Calculated properties

monoclinic MgCd2Cl6 (C2/m), two-dimensional structure, layer count 1 by HSEsol => ionisation energy 8.91 eV
Nb3Au2 (I4/mmm), (110) surface, 9.5 Å film by r2SCAN+SOC => electronic DOS in a window of about ±0.2 eV centered on the Fermi energy 0.703 states/eV per atom
BaAg3Sb2 (C2/m), (110) surface, 8.8 Å film by MACE-MPA-0 (machine-learned potential) => surface formation energy 0.51 J m⁻²
CuInS2 (Pnma), (100) surface, 19.2 Å film by GGA-PBEsol => surface formation energy 0.42 J m⁻²